{"compound": "H_i near the a-Al2O3/bixbyite In2O3(001) interface", "system": "1.3 Å into the bixbyite In2O3 from interface 2, bonded to 1 O at charge +1, bonded to 1 In at charge -1", "method": "r²SCAN", "remark": "one site in one model; one charge is only metastable; its depth differs with its charge; the same calculation in HSE06 missed its lab check", "transition level above valence band of bixbyite In2O3 (+1/-1) [eV]": 3.19}